Q: What does r2SCAN meta-GGA give for Hf4N5Zr4 (Pmm2, #25)?
A: The shear modulus is 92 GPa and the modulus of elasticity is 240 GPa.

Q: What does r2SCAN, from the elastic constants give for LaMnO6Sb (P312, #149)?
A: The polycrystalline P-wave velocity VP is 6.36 km/s, the vt (polycrystal) is 3.25 km/s and the ΘD (elastic) is 453 K.

Q: What does HSE06 hybrid DFT give for Al2VO5 (Cmcm)?
A: The computed minimum direct band gap is 2.27 eV, the crystal density is 3.85 g cm⁻³ and the decomposition energy (negative if stable) is 27 meV per atom.

Q: What does vdW-DF-cx give for In2SSe (P3m1, #156)?
A: The volume is 32.0 Å^3/atom.